| Compound | Case | Functional | ¹³C isotropic hyperfine parameter a_iso [MHz] | ¹³C anisotropic hyperfine parameter b (A∥ = a + 2b) [MHz] | Voronoi atomic spin population ρ [electrons] |
|---|---|---|---|---|---|
| 4H-silicon carbide | pair made of substitutional phosphorus on the silicon site and interstitial carbon, 4H polytype, charge +1, spin 1, on the hexagonal site of Si, about Cs symmetry, nucleus: C with 1 C at 1.36 Å, 1 P at 1.70 Å and 1 Si at 1.82 Å, part of the defect, 1.36 Å from the atom with the most spin | PBEsol on HSE06 geometries | 14.1 | 20.4 | 0.541 |